hcp aluminum / RPBE / lowest optical phonon at the zone centre (negative if imaginary): 132.4 cm⁻¹
tetragonal W7Ta (space group P-4m2) / EAM (force field) / lowest optical phonon at the zone centre (negative if imaginary): 102.8 cm⁻¹
trigonal Sn2SiGe3 (space group P3m1) / PET-OMAD-S (machine-learned potential) / lowest optical phonon at the zone centre (negative if imaginary): 29.21 cm⁻¹
4H-SiC (space group P63mc), -1.2% biaxial strain in the (0001) plane / non-SCC DFTB (tight binding) / lowest optical phonon at the zone centre (negative if imaginary): 205.8 cm⁻¹